DFT results

When AlMnGe(1 0 0) surface [Pnma] (d_slab = 6.2 Å) is calculated with DFT-r2SCAN (remark: doubtful: a missing or small moment may come from starting with too little spin, or none), the work function is 4.2 eV.
We ran DFT-HSE06 on MoWSi₂(1 1 0) surface [P4mm] (d_slab = 13.4 Å) and found that its work function is 4.5 eV.
We ran DFT (LDA) on Al₂Mo₃W₃(101̄0) surface [R32] (d_slab = 10.1 Å) and found that its work function is 4.3 eV.
When Ni₃La₃Ge₂(1 1 0) surface [Cmcm] (d_slab = 7.8 Å) is calculated with DFT-HSE06, the work function is 2.9 eV.
When the (10-10) surface of Mn2AlO6 [P-31m] (4.1 Å film) is calculated with DFT-r2SCAN, the work function is 6.0 eV.
We ran DFT-HSE06 on In₃PtY₄(1 1 0) surface [P4/mmm] (d_slab = 5.0 Å) and found that its work function is 3.2 eV.
We ran DFT (LDA) on the (11-20) surface of Hf3ZrCN2 [R3m] (8.0 Å film) and found that its work function is 3.1 eV.
When a two-dimensional crystal of ZrSeTe [P6₃mc] (3-layer stack) is calculated with rVV10, the work function is 5.0 eV.